DFT results

We ran DFT (PBEsol) on titanium nitride in Fm-3m, no. 225 (uniaxial deformation normal to the (111) planes, Poisson effect suppressed) and found that its tensile stress (true) at 1.2% extension is 6.30 GPa, its tensile stress (true) at 3% extension is 15.2 GPa, its tensile stress (true) at 6% extension is 28.5 GPa, its tensile stress (true) at 9% extension is 40.4 GPa and its tensile stress (true) at 12% extension is 50.9 GPa. We ran r2SCAN meta-GGA on gallium oxide in C2/m, no. 12 (β-Ga2O3 structure, b < c < a, β = 104°, uniaxial strain perpendicular to (001), in-plane lattice parameters fixed) and found that its tensile stress (true) at 1.2% extension is 4.21 GPa, its tensile stress (true) at 3% extension is 9.99 GPa, its tensile stress (true) at 6% extension is 18.9 GPa, its tensile stress (true) at 7.5% extension is 22.8 GPa and its tensile stress (true) at 9% extension is 26.4 GPa.